Computed values

surface reaction Al(CH<sub>3</sub>)F<sub>2</sub>_ads → AlF<sub>2</sub>_ads + CH<sub>3</sub>_ads over Rh(211) / r²SCAN+rVV10//rev-vdW-DF2 (remark: the same calculation in rev-vdW-DF2 missed its lab check; the slab's lower magnetic state isn't used) / activation barrier relative to the adsorbed reactant: 0.01 eV / saddle-point energy with respect to the gaseous reactant: -2.29 eV
H<sub>2</sub>* → 2 H* on EtCp/Ir(111) at 2.5 EtCp nm⁻², A = 1.61 nm² / optB88-vdW//rev-vdW-DF2 (remark: the same calculation in rev-vdW-DF2 missed its lab check on clean surfaces' barriers; it may split as it lands; the saddle is mainly another motion than the bond's breaking) / activation barrier relative to the adsorbed reactant: 0.46 eV
Co(CH<sub>3</sub>CH(CH<sub>2</sub>)NC(CH<sub>3</sub>)NCH(CH<sub>3</sub>)CH<sub>3</sub>)* → Co* + CH<sub>3</sub>CH(CH<sub>2</sub>)NC(CH<sub>3</sub>)NCH(CH<sub>3</sub>)CH<sub>3</sub>* on Co(0001) / r²SCAN+rVV10//rev-vdW-DF2 (remark: the same calculation in rev-vdW-DF2 missed its lab check; its magnetic state may differ from rev-vdW-DF2's) / activation barrier relative to the adsorbed reactant: 0.98 eV
reaction Ti(N(CH3)2)Cl* → TiCl* + N(CH3)2* on Al-terminated Al3Ti(110) / optB88-vdW//rev-vdW-DF2 (remark: the same calculation in rev-vdW-DF2 missed its lab check; the program warned about an electronic state) / activation barrier relative to the adsorbed reactant: 0.96 eV